DFT results

compound & space group & theory & calculated direct bandgap Eg,dir (G0W0 with SOC) [eV] & calculated ΔEg (direct minus fundamental, SOC-corrected G0W0) [eV] \\
\hline
trigonal cesium hexabromoselenate(IV) (Cs2SeBr6) & No. 164 & G₀W₀@r2SCAN (with r2SCAN's spin-orbit coupling added) & 3.59 & 0.21 \\
trigonal Ba3P2Se8 & No. 164 & G₀W₀@r2SCAN (with r2SCAN's spin-orbit coupling added) & 2.10 & 0.01 \\
monoclinic NaSbSe2 & No. 15 & G₀W₀@r2SCAN (with r2SCAN's spin-orbit coupling added) & 1.43 & 0.00 \\
Sr2HgF6 & I4/mmm & G₀W₀@r2SCAN (with r2SCAN's spin-orbit coupling added) & 5.69 & 0.00 \\
dolomite-type MgCdC2O6 & No. 148 & G₀W₀@r2SCAN (with r2SCAN's spin-orbit coupling added) & 7.71 & 0.78 \\
monoclinic SbAsTe2I2 & No. 8 & G₀W₀@r2SCAN (with r2SCAN's spin-orbit coupling added) & 1.43 & 0.32 \\
scheelite-type barium tungsten oxide & No. 88 & G₀W₀@r2SCAN (with r2SCAN's spin-orbit coupling added) & 7.32 & 0.07 \\
rhombohedral BaHAt & No. 166 & G₀W₀@r2SCAN (with r2SCAN's spin-orbit coupling added) & 3.91 & 0.40 \\
trigonal Hf2ScRbO6 & No. 156 & G₀W₀@r2SCAN (with r2SCAN's spin-orbit coupling added) & 5.85 & 0.02 \\
tetragonal SnKCsI6 & No. 82 & G₀W₀@r2SCAN (with r2SCAN's spin-orbit coupling added) & 1.80 & 0.02 \\
rhombohedral lutetium oxide chloride (LuOCl) & No. 166 & G₀W₀@r2SCAN (with r2SCAN's spin-orbit coupling added) & 7.15 & 0.20 \\
rhombohedral LuRbS2 & No. 166 & G₀W₀@r2SCAN (with r2SCAN's spin-orbit coupling added) & 4.90 & 0.93 \\
orthorhombic BeBiO2Cl & No. 20 & G₀W₀@r2SCAN (with r2SCAN's spin-orbit coupling added) & 4.18 & 0.38 \\
Tl2TeSe4 & C2/m & G₀W₀@r2SCAN (with r2SCAN's spin-orbit coupling added) & 1.06 & 0.11 \\
rhombohedral rubidium hexafluorotantalate(V) (RbTaF6) & No. 148 & G₀W₀@r2SCAN (with r2SCAN's spin-orbit coupling added) & 11.12 & 0.02 \\
Ba2YAlO5 & P21/m & G₀W₀@r2SCAN (with r2SCAN's spin-orbit coupling added) & 5.82 & 0.02 \\
rhombohedral K3B12H12I & No. 166 & G₀W₀@r2SCAN (with r2SCAN's spin-orbit coupling added) & 7.27 & 0.04 \\
rhombohedral Na2TeCl6 & No. 148 & G₀W₀@r2SCAN (with r2SCAN's spin-orbit coupling added) & 4.83 & 0.09 \\
rhombohedral Pd3Li4O8 & No. 166 & G₀W₀@r2SCAN (with r2SCAN's spin-orbit coupling added) & 1.87 & 0.00 \\
leonardsenite (MgAlF5·2H2O) & - & G₀W₀@r2SCAN & 11.31 & 0.14 \\
NaBS2O8 & P-4 & G₀W₀@r2SCAN (without spin-orbit coupling, for such light atoms) & 10.18 & 0.18 \\
orthorhombic CdBiO2I & No. 63 & G₀W₀@r2SCAN (with r2SCAN's spin-orbit coupling added) & 2.58 & 0.00 \\
orthorhombic AuCsS & No. 63 & G₀W₀@r2SCAN (with r2SCAN's spin-orbit coupling added) & 3.54 & 0.24 \\
PbF2 & P63/mmc & G₀W₀@r2SCAN (with r2SCAN's spin-orbit coupling added) & 6.21 & 0.25 \\